Computed values

r²SCAN+rVV10//rev-vdW-DF2 gives the elementary step MoOCl4* → MoCl4* + O* on B-covered Mo(321) with 16.2 preadsorbed B atoms per nm² (1.11 nm² surface supercell) (remark: the same calculation in rev-vdW-DF2 missed its lab check on clean surfaces' barriers; the search may have missed a lower arrangement of the layer; the barrier may be far too high, as the top wasn't joined to the reactant; no saddle, as the path falls straight to the products) an energy of the highest point on the proposed path relative to the gas-phase reactant of -3.52 eV.